When the (10-10) surface of Ti3IrCo2 (P-3m1) (7.3 Å film) is calculated with GGA-PBEsol, the work function Φ is 4.06 eV.
When the (11-20) surface of Ti4InSbN2 (P-6m2) (4.7 Å film) is calculated with GGA-PBEsol, the work function Φ is 3.89 eV.
When a (010) slab of MnFe<sub>2</sub>Co<sub>8</sub>Ni (No. 35) (5.2 Å thick layer) is calculated with r²SCAN, the work function Φ is 4.52 eV.
When the (001) surface of IrSbP (P21/c) (11.5 Å film) is calculated with GGA-PBEsol, the work function Φ is 4.75 eV.